Compound & Case & Method & Remark & Result \\
\hline
Ru(0001), with a quarter layer of O in hcp hollows (2×2) & C atom (bonded to 3 F and C; one of 2 alike) of intact adsorbed hexafluoroacetylacetone (enol), coverage 0.99 per nm² & r2SCAN ΔSCF on r2SCAN+rVV10 geometries & not checked against measurements & core-level C 1s binding-energy shift (relative to C bonded to 3 F and C in gaseous Hhfac, a mean over 2 such atoms, after adding the adsorbate-free surface's work function) -2.49 eV; initial-state part of the C 1s shift (relative to C bonded to 3 F and C in gaseous Hhfac, a mean over 2 such atoms, after adding the adsorbate-free surface's work function) -0.11 eV; final-state (screening) part of the C 1s shift (relative to C bonded to 3 F and C in gaseous Hhfac, a mean over 2 such atoms, after adding the adsorbate-free surface's work function) -2.38 eV \\
amorphous Al$_{2}$O$_{3}$ with 7.2 OH groups/nm² & C atom (in C16H41HfN4; bonded to 2 H, N and C; C-N 1.46 Å, C-C 1.53 Å; one of 7 alike) of reacted Hf(NEt2)4 (turned into C16H41HfN4 (with H from the slab, on O)), adsorbate coverage of 0.45 per nm² & PBEsol ΔSCF on r2SCAN+rVV10 geometries & not checked against measurements; one small patch, and a learned potential made the glass; the surface is metastable, as it has a lower form; other products may be lower & core-level C 1s binding-energy shift (relative to C bonded to 2 H, N and C in gaseous Hf(NEt2)4, a mean over 8 such atoms) -0.34 eV \\
hydroxylated rutile SnO2(110), with 4.7 terminal OH and 4.7 bridging OH per nm² & C atom (in C2H5O; bonded to 3 H and C) of the adsorbed product of the step OH* + EtOH → OEt* + H2O, coverage 0.78 per nm² & r2SCAN ΔSCF on r2SCAN+rVV10 geometries & not checked against measurements; the product may have lower forms & core-level C 1s binding-energy shift (relative to C bonded to 3 H and C in gaseous EtOH) -0.94 eV; initial-state part of the C 1s shift (relative to C bonded to 3 H and C in gaseous EtOH) 0.27 eV; final-state (screening) part of the C 1s shift (relative to C bonded to 3 H and C in gaseous EtOH) -1.21 eV \\
bare wurtzite ZnO(10-10) & C atom (in C6H14N; bonded to 3 H and C; one of 4 alike) of the adsorbed product of the step SiH3* → SiH2* + H* (earlier: SiH3(NiPr2) dissociates at its bond to NiPr2), coverage 0.75 per nm² & HSE06 ΔSCF on r2SCAN+rVV10 geometries & not checked against measurements; the product may have lower forms & core-level C 1s binding-energy shift (relative to C bonded to 3 H and C in gaseous SiH3(NiPr2)) -1.04 eV \\
surface-fluorinated (-111)-oriented monoclinic HfO$_{2}$ (fluorine areal density 18.3 nm⁻²) & C atom (bonded to 3 H and C; one of 2 alike) of intact adsorbed acetylacetone (enol), adsorbate coverage of 0.76 per nm² & PBEsol ΔSCF on r2SCAN+rVV10 geometries & not checked against measurements; the surface is metastable, as it has a lower form; a bond of the surface opens & core-level C 1s binding-energy shift (relative to C bonded to 3 H and C in gaseous Hacac, a mean over 2 such atoms) 1.17 eV \\
bare Cu(111) surface & C atom (bonded to 2 H and 2 C; one of 2 alike) of intact adsorbed 3-hexyne, adsorbate coverage of 0.67 per nm² & RPBE ΔSCF on r2SCAN+rVV10 geometries & not checked against measurements & core-level C 1s binding-energy shift (relative to C bonded to 2 H and 2 C in gaseous hexyne, after adding the adsorbate-free surface's work function) -1.92 eV \\
β-Si3N4(0001) with 6.0 OH and 6.0 NH per nm² & C atom (bonded to 2 H, C and Al; C-C 1.54 Å, C-Al 1.97 Å; one of 2 alike) of intact adsorbed AlEt3, coverage 0.67 per nm² & PBEsol ΔSCF on r2SCAN+rVV10 geometries & not checked against measurements; the surface is metastable, as it has a lower form & core-level C 1s binding-energy shift (relative to C bonded to 2 H, C and Al in gaseous AlEt3) -1.19 eV \\
bare Al(111) surface & C atom (in C11H10Co2O5; bonded to H, C and 2 Co) of the adsorbed product of the step CCTBA → CO* + C11H10Co2O5* (CCTBA dissociates at its Co-C bond), adsorbate coverage of 0.91 per nm² & RPBE ΔSCF on r2SCAN+rVV10 geometries & not checked against measurements; the product may have lower forms; a charge-transfer final state, so the main line may lie higher & core-level C 1s binding-energy shift (relative to C bonded to H, C and 2 Co in gaseous CCTBA, after adding the adsorbate-free surface's work function) -1.89 eV \\
α-cristobalite SiO$_{2}$(101) surface with 2.4 OSi(CH3)3 and 2.4 OH groups per nm² & C atom (in C10H10Ni; bonded to H and 2 C, and to C of the surface) of reacted NiCp2 (turned into C11H13Ni (with CH3 from the slab, on Si)), adsorbate coverage of 0.61 per nm² & PBEsol ΔSCF on r2SCAN+rVV10 geometries & not checked against measurements; one of several forms of this termination; other products may be lower & core-level C 1s binding-energy shift (relative to C bonded to 4 H in gaseous CH4) -1.26 eV \\
OH/H-terminated Si$_{0.5}$Ge$_{0.5}$(100) (OH on Si and H on Ge of each dimer, alternating sides along the row) & C atom (in C5H2F6O2; bonded to H and 2 C) of reacted hexafluoroacetylacetone (enol) (inserted into a surface Ge-Si bond), adsorbate coverage of 0.82 per nm² & PBEsol ΔSCF on r2SCAN+rVV10 geometries & not checked against measurements; one random arrangement of the alloy; other products may be lower & core-level C 1s binding-energy shift (relative to C bonded to H and 2 C in gaseous Hhfac) -2.79 eV \\
bare anatase TiO2(101) & C atom (bonded to 3 H and C; one of 4 alike) of intact adsorbed SiH3(NiPr2), coverage 0.86 per nm² & r2SCAN ΔSCF on r2SCAN+rVV10 geometries & not checked against measurements & core-level C 1s binding-energy shift (relative to C bonded to 3 H and C in gaseous SiH3(NiPr2)) -0.19 eV; initial-state part of the C 1s shift (relative to C bonded to 3 H and C in gaseous SiH3(NiPr2)) 0.58 eV; final-state (screening) part of the C 1s shift (relative to C bonded to 3 H and C in gaseous SiH3(NiPr2)) -0.77 eV \\
Si(100)-2×1 surface saturated with H–Si–Si–OH dimers, all oriented the same way within a row & C atom (in a molecule with no bond to the surface; bonded to 3 H and S) of intact adsorbed MeSO3H, adsorbate coverage of 0.85 per nm² & r2SCAN ΔSCF on r2SCAN+rVV10 geometries & not checked against measurements; the surface is metastable, as it has a lower form; at best metastable, as a reacted form is lower & core-level C 1s binding-energy shift (relative to C bonded to 3 H and S in gaseous MeSO3H) -1.09 eV; initial-state part of the C 1s shift (relative to C bonded to 3 H and S in gaseous MeSO3H) 0.09 eV; final-state (screening) part of the C 1s shift (relative to C bonded to 3 H and S in gaseous MeSO3H) -1.18 eV \\
bare W(110) surface & C atom (bonded to H and 2 C, and to W of the surface; C-C 1.49 to 1.50 Å, C-surface W 2.36 Å) of intact adsorbed RuCp2, adsorbate coverage of 0.88 per nm² & r2SCAN ΔSCF on r2SCAN+rVV10 geometries & not checked against measurements; partly dissociated, with a bond stretched by over 18% & core-level C 1s binding-energy shift (relative to C bonded to H, 2 C and Ru in gaseous RuCp2, after adding the adsorbate-free surface's work function) -0.90 eV; initial-state part of the C 1s shift (relative to C bonded to H, 2 C and Ru in gaseous RuCp2, after adding the adsorbate-free surface's work function) 1.78 eV; final-state (screening) part of the C 1s shift (relative to C bonded to H, 2 C and Ru in gaseous RuCp2, after adding the adsorbate-free surface's work function) -2.68 eV \\
bare Ta(110) surface & C atom (in C2H5Al; bonded to 3 H and Al) of reacted AlMe2Cl (split into C2H5Al (on Ta), H (on Ta) and Cl (on Ta)), adsorbate coverage of 0.81 per nm² & r2SCAN ΔSCF on r2SCAN+rVV10 geometries & not checked against measurements; other products may be lower; a charge-transfer final state, so the main line may lie higher & core-level C 1s binding-energy shift (relative to C bonded to 3 H and Al in gaseous AlMe2Cl, after adding the adsorbate-free surface's work function) -1.50 eV; final-state (screening) part of the C 1s shift (relative to C bonded to 3 H and Al in gaseous AlMe2Cl, after adding the adsorbate-free surface's work function) -2.00 eV \\
clean (100)-oriented TiN surface & C atom (bonded to H and 2 C; one of 3 alike) of intact adsorbed (benzene)(1,3-cyclohexadiene)ruthenium, adsorbate coverage of 0.86 per nm² & r2SCAN ΔSCF on r2SCAN+rVV10 geometries & not checked against measurements; partly dissociated, with a bond stretched by over 18% & core-level C 1s binding-energy shift (relative to C bonded to H, 2 C and Ru in gaseous Ru(C6H6)(chd), a mean over 6 such atoms, after adding the adsorbate-free surface's work function) -3.32 eV; initial-state part of the C 1s shift (relative to C bonded to H, 2 C and Ru in gaseous Ru(C6H6)(chd), a mean over 6 such atoms, after adding the adsorbate-free surface's work function) -0.63 eV; final-state (screening) part of the C 1s shift (relative to C bonded to H, 2 C and Ru in gaseous Ru(C6H6)(chd), a mean over 6 such atoms, after adding the adsorbate-free surface's work function) -2.69 eV \\
nitrided SiO$_{2}$ film on a 4H-SiC(11-20) substrate & C atom (bonded to 1 C at 1.63 Å and 3 Si at 1.91 to 1.95 Å; bonded to the added C; 3.6 Å into the 4H-SiC from the interface) at C on Si's site (charge 0; 2.3 Å into the 4H-SiC from the interface) in a stack & HSE06 ΔSCF & atoms' shifts narrowly missed their lab check; one small model of the interface & core-level C 1s binding-energy shift (relative to the same atom without the defect) 0.71 eV \\